compound & space group & functional & mean atomic volume [Å^3/atom] \\
\hline
Ni4O(PO4)2 & P21/c & r²SCAN+U & 10 \\